wurtzite ZnO with Ca on 50% of the cation sites, stress-free, one quasi-random Zn24Ca24O48 cell, single domain; DFT (LDA) (remark: the same calculation in r2SCAN+rVV10 missed its lab check); piezoelectric constant d33,f of a clamped film (along c): 24.87 pm/V
polar orthorhombic (Pca21) Hf0.5Zr0.5O2 with Al on 6.25% of the cation sites and Cl on 3.12% of the anion sites, stress-free, one quasi-random Hf15Zr15Al2O62Cl2 cell, single domain, axis 1 the long one and 3 along the polarization as counted from fluorite; DFT (r2SCAN) (remark: not checked against measurements); piezoelectric constant d33,f of a clamped film (along c): -5.13 pm/V